The etch step *TiF2 + HF(g) → *TiF2-F + H (on 1 F) (HF splitting its H-F bond; once the site has reacted with 2 HF) on bare anatase TiO2(001) (1.28 nm² cell) was studied in r2SCAN+rVV10 (remark: the surface is metastable, as it has a lower form), where its zero-point correction to the adsorption energy before reaction equals 0.07 eV.
Within r2SCAN+rVV10, the etch step (*Ge)3Ge(NH2) + HCl(g) → (*Ge)2GeCl(NH2) + *GeH (HCl breaking the Ge-Ge back bond) on Ge(111), with one H on each top Ge atom (1.25 nm² cell) (remark: a proton is already shared or passed in the adsorbed state) is found to have a zero-point correction to the adsorption energy before reaction of 0.16 eV.
Within r2SCAN+rVV10, the etch step (*Ge)2(*SiCl)SiCl + Cl(g) → (*Ge)(*SiCl)SiCl2 + *Ge• (Cl• breaking the Si-Ge back bond, from the Si side; Ge in place of two of the site's Si neighbours) on Si(100)-(2×1) slab fully Cl-capped at the dimers, one Cl per dimer atom (1.18 nm^2 surface supercell) (remark: without the halogen atom's spin-orbit coupling) is found to have a zero-point correction to the adsorption energy before reaction of 0.01 eV.
Within r2SCAN+rVV10, the reaction O-H* + SiH2(NMe2)2 → O-SiH2(NMe2)* + HNMe2 (first ligand exchange) on low-cristobalite SiO2(101) carrying 4.9 single (Q³) SiOH groups per 100 Å² (slab area 1.63 nm² per cell) is found to have a zero-point correction to the adsorption energy before reaction of 0.00 eV.
Within r2SCAN+rVV10, the ligand transfer O* + COF2 → O-COF* + F*, which hands F to a top Zr atom (originally bonded to 6 O) on m-ZrO2(-111), clean surface (1.33 nm^2 surface supercell) is found to have a zero-point correction to the adsorption energy before reaction of 0.06 eV.
The ligand transfer F* + NbCl5 → Cl* + NbFCl4, which hands Cl to a top Ga atom (originally bonded to 5 F) on GaF3(01-12) at its fivefold site (2.01 nm² cell) was studied in r2SCAN+rVV10, where its zero-point correction to the adsorption energy before reaction equals 0.03 eV.